Simulation summary

LAK ΔSCF on r²SCAN geometries predicts that an O atom (of a hydroxyl; neighbours In at 2.13 Å (which has 5 O), In at 2.19 Å (6 O); H at 0.979 Å; 0.98 Å from the defect) at interstitial H (charge +1; as a hydroxyl; nearest metals Zn at 2.3 Å, In at 2.5 Å, In at 2.6 Å, Ga at 2.8 Å and Zn at 3.0 Å) in amorphous InGaZnO4 (remark: a learned potential made the glass; without the cell's charged background, about 0.2 eV higher per unit of positive charge) has a core-level O 1s binding-energy shift (relative to its element's mean in the defect-free film) of 1.12 eV.